Simulation summary

PBEsol run on hydroxylated m-HfO2(-111) with 2.3 terminal and 2.3 bridging OH groups per nm², band of the O-H stretch of hydrogen-bonded OH bonded to two Hf (one mode per cell) at the reacting site before the step Mo(CO)6 → Mo(CO)5* + CO, simulation cell of 1.3 nm² (remark: not checked against measurements) finished: infrared intensity (per cell, field normal to the surface) = 46 km/mol
r2SCAN run on A-La2O3, Mn dopant on a La site (MnLa), net spin moment: 3 μB for charge +1, 4 μB for charge 0, metastable defect configuration for charge 0 (remark: one charge is never the lowest (negative U); such values missed their lab check) finished: emission width at 0 K (electron capture at charge +1) = 0.56 eV
RPBE + a Boltzmann size-effect model run on intermetallic LiRhAl2 [#225], monocrystalline, zero surface specularity, mean over crystallographic orientations (remark: not checked against measurements; its bulk resistivity comes from a calculation that missed its lab check) finished: square-wire resistivity at 295 K (5 nm wide) = 25.9 μΩ cm, square-wire resistivity at 295 K (10 nm wide) = 17.5 μΩ cm, square-wire resistivity at 295 K (20 nm wide) = 13.2 μΩ cm, square-wire resistivity at 295 K (50 nm wide) = 10.7 μΩ cm
r²SCAN-D4//ωB97X-D3(BJ) run on the gas-phase dissociation SiCl3(OiPr) → SiCl2(OiPr) + Cl (remark: not checked against measurements) finished: bond dissociation energy at 0 K = 4.69 eV
r²SCAN+SOC + Boltzmann transport with a constant mean free path run on Ag2Te2O7 [#74], r2SCAN-relaxed structure, a < c < b (remark: the same calculation in r2SCAN missed its lab check; its Fermi surface is small, so slight doping could change this greatly; it has a gap, or nearly one, in some functional, so may be no metal; so anisotropic that a polycrystal's value can lie far from the mean) finished: apparent carrier density from the size of the mean Hall coefficient at 295 K = 0.0555 ×10²² cm⁻³, Hall mobility at 295 K per nm of mean free path = 3.82 cm²/(V s)
r²SCAN+rVV10 run on pseudomorphic Ir on clean TaC(100), 3-ML overlayer finished: work function = 4.68 eV, shortest distance from the first layer to substrate C = 1.99 Å, Bader charge per atom of the first layer = -0.20 e, magnitude of the top layer's Hirshfeld spin moment per atom = 0.00 μB, top layer's d-band centre relative to the Fermi level = -2.19 eV
r2SCAN run on hafnon (HfSiO4), Si-site vacancy (VSi), spin magnetic moments of 2 and 1 μB in charge states 0 and -1, respectively (remark: the same atoms are lower as another defect; such energies were too low in their lab check) finished: vertical emission energy if radiative (electron capture at charge 0) = 2.85 eV, vertical photoionization energy (electron release from charge -1) = 5.47 eV, vertical emission energy if radiative (hole capture at charge -1) = 0.52 eV, vertical photoionization energy (hole release from charge 0) = 3.14 eV
r²SCAN ΔSCF on r²SCAN+rVV10 geometries run on β-Si3N4(0001) surface with 6.0 NH2 and 6.0 NH groups per nm², Cl atom (in ClHSi; bonded to Si; accepting 2 H bonds from N) of the adsorbed product of the step N-H* + N-SiHCl2* → (N)2SiHCl* + HCl (earlier: SiHCl3 binds at N-H and loses Cl as HCl), coverage 0.67 × 10¹⁴ cm⁻² (remark: not checked against measurements; the product may have lower forms) finished: core-level Cl 2p3/2 binding-energy shift (relative to Cl bonded to Si in gaseous SiHCl3) = -3.14 eV, initial-state part of the Cl 2p3/2 shift (relative to Cl bonded to Si in gaseous SiHCl3) = -1.88 eV, final-state (screening) part of the Cl 2p3/2 shift (relative to Cl bonded to Si in gaseous SiHCl3) = -1.26 eV